DFT results

[r²SCAN] a-In2O3, O atom (bonded to 3 In at 2.01 to 2.14 Å), pristine structure from quench run 5 (remark: such values missed their lab check; a learned potential made the glass): C_Q(¹⁷O) = 4.48 MHz, EFG tensor asymmetry = 0.57
[TASK on r2SCAN geometries] SiGe (F-43m) with V on 3.12% of the Si sites (7.3×10²⁰ cm⁻³), ordered alloy, periodic array of neutral dopants, at the undoped r2SCAN lattice, no spin-orbit coupling (remark: the same calculation in HSE06 missed its lab check): calculated ΔEg on doping (host-like band edges) = 0.102 eV
[HSE06] GaP, Si–vacancy defect pair (Si_Ga–Va_P), charge -1, spin 1/2, about C1 symmetry, nucleus: Ga with 4 P at 2.36 to 2.37 Å, 3.99 Å from the atom with the most spin (remark: a lower, rearranged state exists; the isotropic part lacks core polarization): principal value of A(⁶⁹Ga) closest to zero = 114 MHz, ⁶⁹Ga principal hyperfine coupling constant (second largest in magnitude) = 116 MHz, gallium-69 hyperfine parameter along the principal axis of strongest coupling = 134 MHz
[PBEsol] polar orthorhombic (Pca21) HfO2 with Y on 12.5% of the cation sites and Mo on 6.25% of the cation sites, stress-free, one quasi-random Hf26Y4Mo2O64 cell, uniform polarization reversal through the tetragonal structure (remark: not checked against measurements; probably an upper bound): polarization reversal barrier = 34.7 meV per formula unit
[harmonic transition-state theory on optB88-vdW//rev-vdW-DF2] reaction CO* → C* + O* on Si-terminated tetragonal WSi2(112) precovered with 9.6 CO per nm², supercell area of 1.24 nm² (remark: the same calculation in rev-vdW-DF2 missed its lab check on clean surfaces' barriers; the surface itself rearranges; an adsorbed state may be short-lived; the layer has a lower arrangement that the search missed; the search may have missed a lower arrangement of the layer; may include a further rebuilding of the surface; the layer is metastable): log10(kf/s⁻¹) at 200 °C = 3.3, log10(kf/s⁻¹) at 300 °C = 4.8, log10(kf/s⁻¹) at 400 °C = 5.9
[r2SCAN+rVV10//rev-vdW-DF2] formation of SiHI2* and H* from SiH2I2* on the Co/Si-terminated CoSi(100) slab with PF3 preadsorbed at a surface density of 4.3 nm⁻², supercell area of 1.17 nm² (remark: not checked against measurements; the slab's lower magnetic state isn't used): ΔE_rxn (species adsorbed separately) = -0.22 eV
[RPBE] diffusion of the pair of substitutional Sn and a vacancy on Al sites along the Σ5 (310)[001] symmetric tilt grain boundary in CsCl-type IrAl (remark: not checked against measurements): Em along [001] = 1.93 eV, Em along [1-30] = 4.50 eV, lowest-direction migration energy relative to bulk = -0.29 eV, migration barrier in the easiest direction minus the bulk's, plus the segregation energy = -1.88 eV
[r2SCAN+rVV10] bare (-111) surface of monoclinic HfO2, etch step *HfBr + HBr(g) → *HfBr-Br + H (on 1 O), where Br is shared with Hf (HBr splitting its H-Br bond; once the site has reacted with 1 HBr), 1.31 nm² supercell: ZPE contribution to the adsorption energy of the unreacted adsorbed state = 0.03 eV
[LAK with a full core hole on r2SCAN geometries] amorphous indium gallium zinc oxide with an atomic ratio of In:Ga:Zn = 2:3:1, O atom (neighbours Ga at 1.81 Å (which has 4 O), Ga at 1.86 Å (4 O), In at 2.12 Å (6 O); 2.06 Å from the defect) at an O vacancy (charge +2; the missing O was bonded to 1 In and 2 Ga; nearest metals Ga at 2.3 Å, Ga at 2.4 Å, In at 2.6 Å, Zn at 2.8 Å and Ga at 3.1 Å), 1 eV broadening applied, energy calibrant: measured ZnO peak (remark: not checked against measurements; a learned potential made the glass; includes a lasting rearrangement of the glass): O K-edge absorption cross section at the 1st of 2 peaks = 1.45 Mb, absolute height of the 2nd of 2 peaks in the oxygen K-edge absorption spectrum = 0.61 Mb
[r²SCAN] ZrC (Fm-3m), Co on C's site, rich limits set by the pure elements or spontaneous vacancies, ignoring other compounds (remark: not checked against measurements): dissolution energy of Co from bulk Co (Zr-rich) = 3.40 eV, dissolution energy of Co from bulk Co (C-rich) = 4.54 eV
[r²SCAN] a-In-Ga-O (cation ratio In:Ga = 1:1), Ga atom (bonded to 5 O; to 4 O without the defect; 2.48 Å from the defect) at interstitial H (charge -1; as a hydroxyl; nearest metals Ga at 2.3 Å, Ga at 2.5 Å, In at 2.6 Å, Ga at 2.6 Å and In at 2.9 Å) (remark: such values missed their lab check; a learned potential made the glass; metals trap two of the electrons, and in HSE06 such forms are almost never as stable as charge +1; includes a lasting rearrangement of the glass): ⁷¹Ga C_Q = 22.1 MHz, EFG tensor asymmetry = 0.64
[rev-vdW-DF2] reaction Ni(dmap)* → Ni(CH3N(CH3)CH2C(CH3)O)* + H* on Al-terminated Ni2Al3(10-11), dmap: 1-dimethylamino-2-propoxide (remark: this method missed its lab check): activation energy (Ea) relative to the adsorbed reactant state = 1.50 eV
[r²SCAN] H interstitial in an amorphous In-Sn mixed oxide (In:Sn = 1:1 by moles of metal), site-averaged value (remark: a learned potential made the glass; probably too shallow; leaves out levels buried in the valence band, so may be too shallow): filled Kohn-Sham defect level of H relative to the conduction band minimum (CBM) in the -1 charge state = -0.88 eV
[r2SCAN ΔSCF] zircon (ZrSiO4), La–vacancy defect pair (La_Zr–Va_O), charge +1, atom: Zr with 7 O at 2.05 to 2.41 Å, 2.5 Å from the defect (remark: such values missed their lab check, which had only other elements): ΔBE(Zr 3d) vs. defect-free bulk = 0.48 eV, initial-state contribution to the Zr 3d core-level shift relative to the perfect crystal = 0.44 eV, final-state contribution to the Zr 3d core-level shift relative to the perfect crystal = 0.04 eV
[HSE06] Al-vacancy defect near the interface between Al2O3 and Al0.25Ga0.75N(0001), 3.4 Å into Al0.25Ga0.75N from interface 1, Ga-polarity (0001) face of Al0.25Ga0.75N touching Al2O3, 4 bonds to N (remark: one site in one model; a broken-symmetry spin state; this method missed its lab check): U_eff (q = 0) = 0.54 eV
[HSE06 on r2SCAN geometries] amorphous In-Ga oxide (In:Ga = 2:1), O atom (bonded to 3 In; 2.74 Å from the defect) at an O vacancy holding two H (charge +2; as one H on metal and a hydroxyl; the missing O was bonded to 2 In and 1 Ga; nearest metals Ga at 1.9 Å, In at 2.2 Å, In at 2.2 Å, In at 3.4 Å and In at 3.7 Å) (remark: such values missed their lab check; a learned potential made the glass): C_Q(¹⁷O) = 2.78 MHz
[rev-vdW-DF2] amorphous Si3N4 with 4.3 NH2 and 4.3 NH per nm², band of the umbrella of CH3 bonded to Si (3 modes per cell) at the reacting site after the step N-H* + SiMe3(NMe2) → N-SiMe3* + HNMe2, 1.2 nm² cell (remark: not checked against measurements; one small patch, and a learned potential made the glass; the product may have lower forms): IR intensity per cell from the dynamic dipole normal to the surface = 14 km/mol
[r²SCAN] F-doped amorphous In-Zn-O (one F_O, In:Zn = 1:3) (remark: a learned potential made the glass; not checked against measurements; a lower hop is often missed; one hop doesn't show how mobile it is): σ(Em,min) over sites, F single hop, q = +1 = 0.47 eV
[r²SCAN] amorphous In-Zn oxide (In:Zn = 1:5), Zn atom (bonded to 4 O; 3.21 Å from the defect) at an O vacancy (charge +2; the missing O was bonded to 4 Zn; nearest metals Zn at 2.1 Å, Zn at 2.4 Å, Zn at 2.5 Å, Zn at 3.1 Å and Zn at 3.2 Å) (remark: not checked against measurements; a learned potential made the glass; includes a lasting rearrangement of the glass; without the cell's charged background, about 0.2 eV higher per unit of positive charge; with the core hole its sign may differ): initial-state contribution to the Zn 1s binding energy shift from the average over Zn atoms in the defect-free film = 0.01 eV, initial-state Zn 1s core-level shift (CLS) from the same atom's binding energy in the pristine structure = -0.23 eV
[harmonic transition-state theory on RPBE//rev-vdW-DF2] reaction Ni(acac)2* → Ni(CH3C(O)CHC(CH2)O)(acac)* + H* on Ni/Si-terminated NiSi(111) precovered with 5.2 Cl per nm², 1.54 nm² cell, acac: acetylacetonate (remark: the layer rearranges into a higher form than its reference, and a lower one may exist; the search may have missed a lower arrangement of the layer; any barrier to entering the layer is left out; may be too fast, as any rise to the separated fragments isn't counted): base-10 logarithm of the reaction probability per incident gas molecule at 300 °C, if not blocked by the layer = -35.0
[r2SCAN+rVV10 on r2SCAN geometries] Ag interstitial in a-AlN, charge +1, Fermi level at the gap centre, ⟨lowest-energy site⟩ averaged over the simulation cells (remark: not checked against measurements; a learned potential made the glass; the glass settled further in some cells): solution energy with bulk silver as the reference state = 1.86 eV, solution energy relative to a free Ag atom = -1.32 eV
[HSE06] As monovacancy near the interface of Al2O3-capped, Ga-terminated GaAs(001), 1.7 Å into the GaAs from interface 1, the upper cation-terminated (001) face of GaAs against Al2O3, at a site bonded to 4 Ga, Fermi level at the VBM of GaAs, against grey As (remark: one site in one model; the defect moves or rebonds away from this site; includes a wider rearrangement of the stack; a lower state of another sort isn't counted; not converged with the cell's size; not checked against measurements): formation energy of the +1 charge state = 2.20 eV
[optB88-vdW//rev-vdW-DF2] N2O adsorbed on Mo(110) already carrying 10.7 O adatoms per square nanometre, supercell area of 1.12 nm² (remark: the same calculation in rev-vdW-DF2 missed its lab check on clean surfaces; the layer rearranges into a higher form than its reference, and a lower one may exist; an adsorbed state may be short-lived; it may split as it lands; the layer has a lower arrangement that the search missed): adsorption energy, with more negative values meaning stronger binding = -1.61 eV
[r2SCAN on r2SCAN+rVV10 geometries] pristine β-Ga2O3(010), Cl atom (bonded to Hf, and to 2 Ga of the surface) of intact adsorbed HfCl4, 0.73 nm⁻² coverage (remark: the surface is metastable, as it has a lower form; at best metastable, as a reacted form is lower; a bond of the surface opens): Bader atomic charge q(Cl) in the electronic ground state = -0.60 e, Bader atomic charge q(Cl) in the core-hole final state, hole charge counted = 0.03 e, number of electrons gained by the adsorbate on core-hole formation from Bader analysis, which overestimates the charge transfer = 0.28